1. AlH3 (Fd-3m): PBE bulk modulus 34 GPa [measured: AlH3 (R-3c): bulk modulus = 47.9 GPa (298 K, DAC XRD compression)]
2. MoGeSi (I4mm, no. 107): PET-MAD-S 1.6 (machine-learned potential) bulk modulus 176 GPa
3. CdMg3Te4 (Pm): PET-OMAD-S (machine-learned potential) bulk modulus 37 GPa
4. Ti$_4$CN$_3$ (Pm$\bar{3}$m, no. 221): r²SCAN+rVV10 bulk modulus 295 GPa